Computed values

With v2-sregTM, we obtain for the (101) facet of Cu2 Pd1 Sc2 in I4/mmm (slab thickness = 9.6 Å) a density of states within about 0.2 eV of the Fermi level of 0.696 states/eV per atom.
With r²SCAN, we obtain for the (110) surface of Ti3Nb2C2N3 in I4/mmm (8.6 Å film) a density of states within about 0.2 eV of the Fermi level of 0.402 states/eV per atom.